| Formula | System | Theory | Remark | Result |
|---|---|---|---|---|
| non-crystalline SiO2 with 4.1 surface OH groups per square nanometer | reaction [C2H3O2]* + Ru(acac)2(CO)2 → [C2H3O2]Ru(acac)2(CO)* + CO (Ru(acac)2(CO)2 = bis(acetylacetonato)dicarbonylruthenium) at a full inhibitor layer of acetic acid (bound by AcOH + OH* → C2H3O2* + H2O; 3.4 per nm²), less one molecule per cell,, 1.45 nm² cell, gas at 10 Pa | transition-state theory on r2SCAN+rVV10 | not checked against measurements; an unconfirmed saddle; one patch of a glass that a learned potential made; the slab has a lower form; with estimated vibrations | log10(A / s⁻¹) for the reaction from the adsorbed state at 250 °C 11.3; log10 of the surface reaction rate constant relative to the adsorbed state, k in s⁻¹, T = 250 °C -13.2 |
| amorphous Si3N4 with 4.3 NH2 and 4.3 NH per nm², carrying the product of N-H* + Mo(NtBu)2(NMe2)2 → N-Mo(NtBu)2(NMe2)* + HNMe2 | reaction Mo(NtBu)2(NMe2)* + H2 → MoH(NtBu)(NHtBu)(NMe2)*, 2.33 nm² cell, gas at 10 Pa | transition-state theory on r2SCAN+rVV10 | not checked against measurements; its edge-sharing tetrahedra may be unusually reactive; one patch of a glass that a learned potential made; the slab has a lower form; with estimated vibrations | log10(A / s⁻¹) for the reaction from the adsorbed state at 250 °C 10.4; log10 of the surface reaction rate constant relative to the adsorbed state, k in s⁻¹, T = 250 °C -1.0 |
| amorphous WO3 with 4.1 OH per nm² (a model of tungsten's native oxide) | reaction Ru(tmm)(CO)3 → Ru(tmm)(CO)2* + CO (Ru(tmm)(CO)3 = tricarbonyl(trimethylenemethane)ruthenium), 1.46 nm² cell, gas at 10 Pa | transition-state theory on r2SCAN+rVV10 | this method missed its lab check on sticking probabilities; one patch of a glass that a learned potential made; with estimated vibrations | log10(A / s⁻¹) for the reaction from the adsorbed state at 250 °C 12.6; log10 of the surface reaction rate constant relative to the adsorbed state, k in s⁻¹, T = 250 °C -2.8 |
| Ru (0001), bare | reaction Ru(C6H6)(chd) → Ru(chd)* + C6H6* (Ru(C6H6)(chd) = (benzene)(1,3-cyclohexadiene)ruthenium) at a full inhibitor layer of acetylacetone (enol) (bound by Hacac → C5H7O2* + ½ H2; 2.5 per nm²), 1.57 nm² cell, gas at 10 Pa | transition-state theory on r2SCAN+rVV10 | not checked against measurements; an upper limit; from a constrained structure, not a true saddle; the inhibitors move aside, over an unknown barrier; the true top may be higher; with estimated vibrations | log10(A / s⁻¹) for the reaction from the adsorbed state at 250 °C 11.9; log10 of the surface reaction rate constant relative to the adsorbed state, k in s⁻¹, T = 250 °C -11.1 |
| W (110), bare | reaction HfCp(NMe2)3 → C11H22HfN3* + H* (by C-H scission; HfCp(NMe2)3 = (cyclopentadienyl)tris(dimethylamido)hafnium) at a full inhibitor layer of thiophene (bound by thiophene → C4H4S*; 2.7 per nm²), less one molecule per cell,, 1.48 nm² cell, gas at 10 Pa | transition-state theory on r2SCAN+rVV10 | not checked against measurements; from a constrained structure, not a true saddle; the true top may be higher; with estimated vibrations | log10(A / s⁻¹) for the reaction from the adsorbed state at 250 °C 8.2; log10 of the surface reaction rate constant relative to the adsorbed state, k in s⁻¹, T = 250 °C 8.7; log10 of the rate constant of the reverse reaction in s⁻¹ at 250 °C 1.2; log10 of the fraction of impinging molecules that react at 250 °C -1.1 |
| non-crystalline Al2O3 with 7.2 surface OH groups per square nanometer | reaction Ru(tmm)(CO)3 → Ru(tmm)(CO)2* + CO (Ru(tmm)(CO)3 = tricarbonyl(trimethylenemethane)ruthenium) at a full inhibitor layer of butylphosphonic acid (bound by BuPO3H2 + OH* → PC4H10O3* + H2O; 5.4 per nm²), less one molecule per cell,, 1.11 nm² cell, gas at 10 Pa | transition-state theory on r2SCAN+rVV10 | not checked against measurements; a structure isn't fully relaxed; from a constrained structure, not a true saddle; one patch of a glass that a learned potential made; other bonds change too; the reference layer relaxed to a lower form; the slab has a lower form; with estimated vibrations | log10(A / s⁻¹) for the reaction from the adsorbed state at 250 °C 13.4; log10 of the surface reaction rate constant relative to the adsorbed state, k in s⁻¹, T = 250 °C -47.6 |
| non-crystalline HfO2 with 6.7 surface OH groups per square nanometer | reaction HfCl4 → HfCl3* + Cl* at a full inhibitor layer of 2,2,6,6-tetramethyl-3,5-heptanedione (enol) (bound by Hthd + OH* → C11H19O2* + H2O; 1.7 per nm²), 1.19 nm² cell, gas at 10 Pa | transition-state theory on r2SCAN+rVV10 | not checked against measurements; from a constrained structure, not a true saddle; one patch of a glass that a learned potential made; the top may be a constrained point on the way into the layer; with estimated vibrations | log10(A / s⁻¹) for the reaction from the adsorbed state at 250 °C 11.8; log10 of the surface reaction rate constant relative to the adsorbed state, k in s⁻¹, T = 250 °C -0.3 |
| OH-covered Cu2O(100) (5.6 bridging OH per nm²), a model for native Cu oxide | reaction CoCp2 → C10H9Co* + H* (by C-H scission; CoCp2 = bis(cyclopentadienyl)cobalt), 1.43 nm² cell, gas at 10 Pa | transition-state theory on r2SCAN+rVV10 | this method missed its lab check on sticking probabilities; a higher saddle may lie on the way; with estimated vibrations | log10(A / s⁻¹) for the reaction from the adsorbed state at 250 °C 12.0; log10 of the surface reaction rate constant relative to the adsorbed state, k in s⁻¹, T = 250 °C 0.4 |
| dimerized Si(100)-(2×1) surface saturated with one H atom per dimer atom | reaction Si-H* + Mo(MeCp)(CO)2(NO) → Si-Mo(CO)2(NO)* + MeCpH (Mo(MeCp)(CO)2(NO) = dicarbonyl(methylcyclopentadienyl)(nitrosyl)molybdenum), 1.18 nm² cell, gas at 10 Pa | transition-state theory on r2SCAN+rVV10 | this method missed its lab check on sticking probabilities; with estimated vibrations | log10(A / s⁻¹) for the reaction from the adsorbed state at 250 °C 12.7; log10 of the surface reaction rate constant relative to the adsorbed state, k in s⁻¹, T = 250 °C -7.5 |
| Cu (111), bare | reaction HfCp(NMe2)3 → Hf(C5H5)(NMe2)2* + NMe2* (HfCp(NMe2)3 = (cyclopentadienyl)tris(dimethylamido)hafnium) at a full inhibitor layer of pivalic acid (bound by tBuCOOH → C5H9O2* + ½ H2; 3.4 per nm²), 1.48 nm² cell, gas at 10 Pa | transition-state theory on r2SCAN+rVV10 | not checked against measurements; a structure isn't fully relaxed; from a constrained structure, not a true saddle; the inhibitors move aside, over an unknown barrier; with estimated vibrations | log10(A / s⁻¹) for the reaction from the adsorbed state at 250 °C 9.8; log10 of the surface reaction rate constant relative to the adsorbed state, k in s⁻¹, T = 250 °C -25.9 |
| amorphous TiO2 with 4.1 OH per nm² | reaction O-H* + MoCl5 → O-MoCl4* + HCl at a full inhibitor layer of ethanol (bound by EtOH + OH* → C2H5O* + H2O; 4.1 per nm²), less one molecule per cell,, 1.46 nm² cell, gas at 10 Pa | transition-state theory on r2SCAN+rVV10 | not checked against measurements; from a constrained structure, not a true saddle; one patch of a glass that a learned potential made; the products lie above the transition state; with estimated vibrations | log10(A / s⁻¹) for the reaction from the adsorbed state at 400 °C 13.2; log10 of the surface reaction rate constant relative to the adsorbed state, k in s⁻¹, T = 400 °C 4.8 |
| amorphous Ta2O5 with 4.7 OH per nm² | reaction O-[C3H9Si]* + Hf(NMe2)4 → O-Hf(NMe2)3* + [C3H9Si]NMe2 (Hf(NMe2)4 = tetrakis(dimethylamido)hafnium) at a full inhibitor layer of (dimethylamino)trimethylsilane (bound by SiMe3(NMe2) + H* → SiC3H9* + C2H7N; 3.9 per nm²), less one molecule per cell,, 1.27 nm² cell, gas at 10 Pa | transition-state theory on r2SCAN+rVV10 | not checked against measurements; from a constrained structure, not a true saddle; one patch of a glass that a learned potential made; the slab has a lower form; with estimated vibrations | log10(A / s⁻¹) for the reaction from the adsorbed state at 250 °C 9.7; log10 of the surface reaction rate constant relative to the adsorbed state, k in s⁻¹, T = 250 °C -8.4 |
| Mo (110), bare | reaction MoO2Cl2 → MoO2Cl* + Cl* at a full inhibitor layer of aniline (bound by aniline → C6H6N* + ½ H2; 2.6 per nm²), 1.54 nm² cell, gas at 10 Pa | transition-state theory on r2SCAN+rVV10 | not checked against measurements; from a constrained structure, not a true saddle; the adsorbed precursor is ionized, so this holds only at about one per cell; the top may be a constrained point on the way into the layer; with estimated vibrations | log10(A / s⁻¹) for the reaction from the adsorbed state at 400 °C 11.5; log10 of the surface reaction rate constant relative to the adsorbed state, k in s⁻¹, T = 400 °C 4.2 |
| bare TiN(100) surface | reaction Ru(EtCp)(dmpd) → Ru(dmpd)* + EtCp* (Ru(EtCp)(dmpd) = (2,4-dimethylpentadienyl)(ethylcyclopentadienyl)ruthenium) at a full inhibitor layer of butanethiol (bound by BuSH → C4H9S* + ½ H2; 5.6 per nm²), less one molecule per cell,, 1.78 nm² cell, gas at 10 Pa | transition-state theory on r2SCAN+rVV10 | not checked against measurements; from a constrained structure, not a true saddle; its electronic state is in doubt; the reference layer relaxed to a lower form; with estimated vibrations | log10(A / s⁻¹) for the reaction from the adsorbed state at 250 °C 13.9; log10 of the surface reaction rate constant relative to the adsorbed state, k in s⁻¹, T = 250 °C -48.5 |
| hydroxylated m-ZrO2(-111), bridging OH coverage 4.5 nm⁻² | reaction HfCp(OMe)3 → Hf(C5H5)(OMe)2* + OMe* (with one of the surface's OH pulled off it and onto the Hf; HfCp(OMe)3 = (cyclopentadienyl)trimethoxohafnium), 1.33 nm² cell, gas at 10 Pa | transition-state theory on r2SCAN+rVV10 | this method missed its lab check on sticking probabilities; includes a rearrangement of the surface; with estimated vibrations | log10(A / s⁻¹) for the reaction from the adsorbed state at 250 °C 14.3; log10 of the surface reaction rate constant relative to the adsorbed state, k in s⁻¹, T = 250 °C 3.6 |